First-principles data

TaPdZn<sub>2</sub> (P4/mmm, No. 123), neutral Pd on the Ta site (PdTa), calculated in a cell of 32 atoms; HISS; mean density of states in a window of roughly ±0.4 eV centred on E<sub>F</sub>: 0.348 states/eV per atom
Ga<sub>2</sub>TeS (P6<sub>3</sub>mc, No. 186); PET-OMat-S+D3(BJ) (machine-learned potential); formation energy from the elements: -0.4 eV atom⁻¹
Pd<sub>7</sub>GaAs<sub>2</sub> (I4/mmm, No. 139), Si replacing Ga (SiGa), substitution level 1/5; r2SCAN; mean density of states in a window of roughly ±0.4 eV centred on E<sub>F</sub>: 0.363 states/eV per atom
Ca3Mg2Ga4 (C2/m), (110) surface, 12.4 Å film; PBEsol; avg. NN distance r<sub>NN</sub>: 2.788 Å; separation of the film's two opposite outermost atomic planes: 11.16 Å; shortest nearest-neighbor distance: 2.535 Å
Y<sub>4</sub>CoPd (C2/c, No. 15); PBEsol (remark: without LO-TO splitting); maximum zone-center phonon frequency (no LO-TO splitting): 187 cm⁻¹
MgTiCu<sub>4</sub>In<sub>2</sub> (P4/mmm, No. 123), vanadium replacing Ti, substitution level 1/4; PBEsol; mean density of states in a window of roughly ±0.4 eV centred on E<sub>F</sub>: 0.388 states/eV per atom
WTi<sub>2</sub>VO<sub>8</sub> (Cmmm, No. 65); optPBE-vdW (remark: not the ground state); magnetization M: 0.2 Bohr magnetons per atom
CeY3S6 (P21/m); r2SCAN; cell volume per atom: 24 Å^3/atom
Hf<sub>2</sub>Ni<sub>2</sub>Zn<sub>3</sub> (C2/m, No. 12), (001) facet, 11.6-Å-thick slab; r2SCAN; mean density of states in a window of roughly ±0.2 eV centred on E<sub>F</sub>: 0.534 states/eV per atom
Cu2AsO4 (I41/amd), neutral O interstitial, 28-atom cell; r2SCAN; mean density of states in a window of roughly ±0.4 eV centred on E<sub>F</sub>: 0.217 states/eV per atom; DOS spin polarization near E<sub>F</sub>: -99.41 %; total magnetization of the cell: 6 Bohr magnetons; maximum site-projected spin moment: 0.592 Bohr magnetons
Co<sub>2</sub>Pt, slab cut parallel to the (001) plane, around 11 angstroms thick, outermost cobalt swapped out for rhodium; HISS (remark: doubtful: the cells may be in different spin or electronic states, so their differences needn't come from the stated change); work function Φ: 5.0 eV
Mg<sub>2</sub>RuH<sub>6</sub> (Fm-3m, No. 225), (111) facet, 15.2-Å-thick slab; vdW-DF-C09 (remark: doubtful: it includes the strain energy of another functional's geometry); surface energy per unit area: 0.8 J m-2